Calculated properties

Task: estimate the r²SCAN result for a (1 0 0)-oriented surface of Ga2Co21B6 in Fm-3m.
Answer: surface energy γ 2.38 J/m2

Q: What does r²SCAN give for a (1 0 2)-oriented surface of chalcopyrite BeSiN2?
A: The surface energy γ is 2.86 J/m2.

Task: estimate the r2SCAN+rVV10 result for a (0 1 1)-oriented surface of Bi2Ge2S7 in P1.
Answer: surface energy γ 0.18 J/m2

Task: estimate the r²SCAN result for the (100) surface of AlTaO4 in I41md.
Answer: surface energy γ 1.06 J/m2

Q: What does r²SCAN give for the (10-10) surface of K3Na3Ge4O in P63mc (remark: perhaps lowered by a distortion)?
A: The surface energy γ is 0.33 J/m2.

Q: What does r2SCAN+rVV10 give for a (11-20)-oriented surface of Ga4InSb5 in R3m?
A: The surface energy γ is 0.63 J/m2.

Q: What does r²SCAN give for the (130) surface of Nb4N5 in I4/m?
A: The surface energy γ is 1.40 J/m2.

Q: What does r2SCAN+rVV10 give for a (0 1 0)-oriented surface of BSBr in Pca2_1?
A: The surface energy γ is 0.14 J/m2.